DFT results

a calculation of effective masses (r2SCAN on HSE06's structure, without spin-orbit coupling) gives Cd4SeS3 (R3m) a distance from the electrons' edge to the other spin's of 0.00 eV, an electrons' distance to the next band at their edge of 1.58 eV, a holes' least distance to the next band, among the states near their edge of 0.00 eV, a hole mass in the lightest direction of 0.71 mₑ, a hole mass in the heaviest direction of 31.83 mₑ and a distance from the holes' edge to the other spin's of 0.00 eV. a calculation of effective masses (r2SCAN on HSE06's structure, without spin-orbit coupling) predicts that PbB2Se4 (Pmna) has a distance from the electrons' edge to the other spin's of 0.00 eV, an electrons' distance to the next band at their edge of 1.20 eV, a holes' least distance to the next band, among the states near their edge of 0.00 eV, a hole mass in the lightest direction of 0.48 mₑ, a distance from the holes' edge to the other spin's of 0.00 eV and a holes' distance to the next band at their edge of 0.00 eV.